DFT-r2SCAN run on Sc2WB6 (space group P6/mmm) finished: crystallographic density Dx = 6.74 g/cm³, E_hull (compound itself excluded from the hull) = 39 meV per atom, cohesion energy = 6.71 eV atom⁻¹, electronic density of states at the Fermi level N(EF) = 0.11 per eV per atom
r²SCAN+rVV10 run on Cu3PS4 (space group Pmn21) finished: crystallographic density Dx = 4.29 g/cm³, E_hull (compound itself excluded from the hull) = -70 meV per atom, cohesion energy = 3.91 eV atom⁻¹
DFT-r2SCAN run on Al2Au2SrBa2O5 (space group #139) finished: crystallographic density Dx = 7.64 g/cm³, E_hull (compound itself excluded from the hull) = 141 meV per atom, cohesion energy = 5.34 eV atom⁻¹
r²SCAN+rVV10 run on AlInSb2 (space group #122) finished: crystallographic density Dx = 5.04 g/cm³, E_hull (compound itself excluded from the hull) = -2 meV per atom, cohesion energy = 3.22 eV atom⁻¹
DFT-r2SCAN run on Ti4AlN5 (space group #166) finished: crystallographic density Dx = 5.17 g/cm³, E_hull (compound itself excluded from the hull) = 60 meV per atom, cohesion energy = 6.45 eV atom⁻¹, electronic density of states at the Fermi level N(EF) = 0.32 per eV per atom
DFT-r2SCAN run on Mg3La2Li (space group #166) finished: crystallographic density Dx = 3.55 g/cm³, E_hull (compound itself excluded from the hull) = 25 meV per atom, cohesion energy = 2.52 eV atom⁻¹, electronic density of states at the Fermi level N(EF) = 0.75 per eV per atom
DFT-r2SCAN run on Pd3CaSe4 (space group #223) finished: crystallographic density Dx = 6.56 g/cm³, E_hull (compound itself excluded from the hull) = 63 meV per atom, cohesion energy = 3.87 eV atom⁻¹, electronic density of states at the Fermi level N(EF) = 0.06 per eV per atom
DFT-r2SCAN run on Ta2Zr3Hf2ZnO16 (space group #4) finished: crystallographic density Dx = 8.39 g/cm³, E_hull (compound itself excluded from the hull) = 50 meV per atom, cohesion energy = 7.21 eV atom⁻¹
DFT-r2SCAN run on Al2ZnAs2Te (space group #31) finished: crystallographic density Dx = 4.46 g/cm³, E_hull (compound itself excluded from the hull) = 29 meV per atom, cohesion energy = 3.36 eV atom⁻¹
r²SCAN+rVV10 run on GaCd2CuTe4 (space group #82) finished: crystallographic density Dx = 5.91 g/cm³, E_hull (compound itself excluded from the hull) = 12 meV per atom, cohesion energy = 2.89 eV atom⁻¹
r²SCAN+U run on Cr2Mg3Si3O12 (space group #230) finished: crystallographic density Dx = 3.85 g/cm³, E_hull (compound itself excluded from the hull) = 49 meV per atom [experiment: density = 3.83 g/cm³ (knorringite (garnet))]
DFT-r2SCAN run on CuZrHf (space group #12) finished: crystallographic density Dx = 9.75 g/cm³, E_hull (compound itself excluded from the hull) = 0 meV per atom, cohesion energy = 5.46 eV atom⁻¹, electronic density of states at the Fermi level N(EF) = 0.51 per eV per atom